We ran r²SCAN on Mo on the Al site (next to 3 C) in Al6C3N2 (R-3m) (1 in 18) and found that its lattice constant a is 3.276 Å, its lattice constant c is 39.95 Å, its mean distance from the doped site to its 3 nearest neighbours is 1.994 Å and its change in volume per atom is 0.662 %. We ran r²SCAN on MgCd3Zn2O6 (R3) and found that its lattice constant a is 5.858 Å and its lattice constant c is 16.88 Å. When TiV5W2 (I4/mmm) is calculated with r²SCAN, the lattice constant a is 6.120 Å and the lattice constant c is 6.106 Å. We ran r²SCAN on Li substituting for Zn in AuCu2Zn (P4/mmm) (1 in 8) and found that its lattice constant a is 3.792 Å, its lattice constant c is 3.750 Å, its mean distance from the doped site to its 12 nearest neighbours is 2.674 Å and its change in volume per atom is -0.371 %. When Bi on the Ni site (site 1 of 2) in BaNi4O8 (R-3m) (25% Bi) is calculated with r²SCAN, the lattice constant a is 5.982 Å, the lattice constant c is 19.08 Å, the mean distance from the doped site to its 6 nearest neighbours is 2.098 Å and the change in volume per atom is 11.64 %. When N on the Se site (site 3 of 3) in Mo4Se7S (R3m) (1 in 14) is calculated with r²SCAN+D3(BJ), the lattice constant a is 6.534 Å, the lattice constant c is 19.25 Å, the mean distance from the doped site to its 3 nearest neighbours is 1.990 Å and the change in volume per atom is -2.033 %. We ran HSE on Cs4HBr3 (Cmmm) and found that its lattice constant a is 10.18 Å, its lattice constant b is 14.36 Å and its lattice constant c is 5.081 Å. When Na on the Pb site (site 4 of 4) in Pb4Sn3Se2Te5 (Cm) (1 in 12) is calculated with r²SCAN, the lattice constant a is 7.737 Å, the lattice constant b is 4.481 Å, the lattice constant c is 25.93 Å, the mean distance from the doped site to its 6 nearest neighbours is 3.233 Å and the change in volume per atom is -0.737 %.